crystal, case, method, remark, arithmetic mean of the Voigt and Reuss bulk moduli [GPa], "Hill average of the shear modulus, μH [GPa]"
"ZrO2 (polar orthorhombic, No. 29) doped with Ca and Nb on 3.12% and 6.25% of the cation sites respectively", "stress-free, one quasi-random Zr29Nb2CaO64 cell", hybrid DFT (HSE06), not checked against measurements, 196, 105
polar orthorhombic (Pca21) ZrO2 with Yb on 12.5% of the cation sites and compensating vacancies on 3.12% of the O sites, "stress-free, one quasi-random Zr28Yb4O62 cell", DFT-PBEsol, "not checked against measurements; uncertain, as one strain is very soft", 199, 79
P42/nmc Hf0.5Zr0.5O2 containing 12.5 cation% Mo and compensating cation vacancies on 6.25% of the cation sites, "stress-free, one quasi-random Zr14Hf12Mo4O64 cell", r²SCAN+rVV10, "not checked against measurements; the tetragonal cell is distorted, and is tetragonal only on average", 155, 59
"V,N-codoped polar orthorhombic Hf0.5Zr0.5O2 (Pca2₁) with V on 6.25% of cation sites and N on 3.12% of anion sites", "stress-free, one quasi-random Hf15Zr15V2O62N2 cell", DFT (LDA), not checked against measurements, 136, 93